Within r²SCAN+rVV10, C₇H₅Cl₂N₃ in P-1, no. 2 is found to have an electrons per atom (filled shells, C 2p) of 2.5, a band centre from the valence band top (filled shells, C 2p) of -4.98 eV, an electrons per atom (filled shells, H 1s) of 0.6, a band centre from the valence band top (filled shells, H 1s) of -6.45 eV, an electrons per atom (filled shells, N 2p) of 3.7 and a band centre from the valence band top (filled shells, N 2p) of -4.43 eV.
Within r²SCAN+rVV10, Rb₂Ba₃Br₈ in C2/m, no. 12 is found to have an electrons per atom (filled shells, Rb 4p) of 6.0, a band centre from the valence band top (filled shells, Rb 4p) of -8.78 eV, an electrons per atom (filled shells, Ba 5p) of 6.0, a band centre from the valence band top (filled shells, Ba 5p) of -10.78 eV, an electrons per atom (filled shells, Br 4p) of 5.8 and a band centre from the valence band top (filled shells, Br 4p) of -0.63 eV.
Within r²SCAN+rVV10, Sn₃AsTeSe in P2₁/m, no. 11 is found to have an electrons per atom (filled shells, Sn 5s) of 1.8, a band centre from the Fermi level (filled shells, Sn 5s) of -6.38 eV, an electrons per atom (filled shells, Sn 5p) of 1.9, an electrons per atom (filled shells, As 4s) of 1.7, a band centre from the Fermi level (filled shells, As 4s) of -10.86 eV and an electrons per atom (filled shells, As 4p) of 3.6.
C14H24AuKN2O6S2 in P-1 was studied in r²SCAN+rVV10, where its electrons per atom (filled shells, K 3p) equals 6.0, its band centre from the valence band top (filled shells, K 3p) equals -11.35 eV, its electrons per atom (filled shells, Au 5d) equals 9.6, its band centre from the valence band top (filled shells, Au 5d) equals -2.47 eV, its electrons per atom (filled shells, C 2p) equals 2.7 and its band centre from the valence band top (filled shells, C 2p) equals -5.34 eV.